Calculated properties

formula	space group	case	method	c-axis resistivity–mean free path product [10⁻¹⁶ Ω m²]	strain energy per atom [meV per atom]	avg. in-plane stress (+ = tension) [GPa]
Y₃AlN	Pm3̄m	+1.6% biaxial strain in the (111) plane	DFT (PBEsol)	22.94	6.750	3.120